interface between osmium(0001) and molybdenum mononitride (10−11) by r²SCAN+rVV10 -> work of separation W<sub>sep</sub> 4.66 J/m², work of adhesion (capped at twice the metal surface energy) 4.66 J/m², wetting angle 73.9 °, film–substrate separation 1.94 Å
rhombohedral Sb<sub>2</sub>Te<sub>2</sub>Se(0001) covered by rhombohedral alumina(0001) by r²SCAN+rVV10 -> work of separation W<sub>sep</sub> 0.386 J/m², closest atomic contact across the interface 3.01 Å, interface dipole 0.786 eV
tetragonal manganese dioxide (110) covered by cubic gallium antimonide (110) by r²SCAN+rVV10 -> work of separation W<sub>sep</sub> 1.62 J/m², closest atomic contact across the interface 1.87 Å, interface dipole -2.57 eV
tetragonal Bi<sub>2</sub>OS<sub>2</sub>(001) covered by cubic sodium chloride (100), coincidence cell 2 by r²SCAN+rVV10 -> work of separation W<sub>sep</sub> 0.241 J/m², closest atomic contact across the interface 3.16 Å, interface dipole -0.0335 eV
perovskite gadolinium scandate (100) covered by cubic FeCo(110), coincidence cell 2 by r²SCAN+rVV10 (remark: this method failed a lab check: work of separation) -> work of separation W<sub>sep</sub> 1.72 J/m²
stannite Cu<sub>2</sub>CdGeTe<sub>4</sub>(001) covered by rock-salt magnesium oxide (100), coincidence cell 2 by r²SCAN+rVV10 -> work of separation W<sub>sep</sub> 0.551 J/m², closest atomic contact across the interface 2.01 Å, interface dipole -1.14 eV
orthorhombic La<sub>3</sub>TaO<sub>7</sub>(110) covered by cubic ceria(111) by r²SCAN+rVV10 -> work of separation W<sub>sep</sub> 1.22 J/m², closest atomic contact across the interface 2.09 Å, interface dipole 1.55 eV
indium monoselenide (0001) [P6<sub>3</sub>/mmc] covered by cubic indium phosphide (111)A, coincidence cell 2 by r²SCAN+rVV10 -> work of separation W<sub>sep</sub> 0.384 J/m², closest atomic contact across the interface 3.09 Å, interface dipole -0.0259 eV
tetragonal copper gallium diselenide (101) covered by cubic aluminum arsenide (110), coincidence cell 2 by r²SCAN+rVV10 -> work of separation W<sub>sep</sub> 0.678 J/m², closest atomic contact across the interface 2.39 Å, interface dipole -0.215 eV
monoclinic zirconia(110) covered by rutile ruthenium dioxide (101) by r²SCAN+rVV10 (remark: this method failed a lab check: work of separation) -> work of separation W<sub>sep</sub> 1.37 J/m²
P42/nmc ZrO2(001) on Pbca HfO2(010) by r²SCAN+rVV10 -> work of separation W<sub>sep</sub> 3.76 J/m², closest atomic contact across the interface 2.00 Å, interface dipole -0.00308 eV
rock-salt magnesium oxide (100) covered by D022 NbGa<sub>3</sub>(001) by r²SCAN+rVV10 (remark: this method failed a lab check: work of separation) -> work of separation W<sub>sep</sub> 0.578 J/m²